First-principles data

clean Si(001)-(2×1) with rebonded SB steps, reaction Si2H6(g) → Si2H5* + H* (dissociative adsorption) at two neighbouring rebonded atoms at a step's foot (bare Si and bare Si), lateral cell area of 4.73 nm² by transition-state theory on HSE06-D3(BJ)//r2SCAN+rVV10 (remark: r2SCAN+rVV10 missed its lab check on barriers; other bonds change too; the steps were kept buckled, though a level form with spins is lower in some methods) → log10 k (s⁻¹) for barrier crossing from the adsorbed state, 400 °C 10.6, log10 k (s⁻¹) for barrier crossing from the adsorbed state, 600 °C 11.0, log10 k (s⁻¹) for barrier crossing from the adsorbed state, 800 °C 11.2, log10 k (s⁻¹) for barrier crossing from the adsorbed state, 1000 °C 11.3
otherwise H-passivated Si(001)-2×1 surface, reaction AsH2* + H* → AsH* + H2(g) (elimination from an adsorbed fragment; the group's H leaves with the other site's H) at the two atoms of one dimer (Ge-AsH2 and Ge-H), lateral cell area of 2.36 nm² by transition-state theory on rev-vdW-DF2//r2SCAN+rVV10 (remark: not checked against measurements; a spin crossing wasn't calculated; its electronic state is in doubt) → log10[k(400 °C)/s⁻¹] 2.6, log10[k(600 °C)/s⁻¹] 5.3, log10[k(800 °C)/s⁻¹] 7.0, log10[k(1000 °C)/s⁻¹] 8.1
α-cristobalite SiO2(101) with 4.9 single silanols per nm², reaction O-SiMe2(NMe2)* → O-SiHMe2* + MeN=CH2 (β-hydride elimination; following O-H* + SiMe2(NMe2)2 → O-SiMe2(NMe2)* + HNMe2; the grafted Si is bonded to one O of the surface), 1.63 nm² cell by transition-state theory on ωB97M-V//r2SCAN+rVV10 (remark: not checked against measurements) → log10[k(100 °C)/s⁻¹] -34.6, log10[k(200 °C)/s⁻¹] -24.4, log10[k(300 °C)/s⁻¹] -17.7, log10[k(400 °C)/s⁻¹] -13.0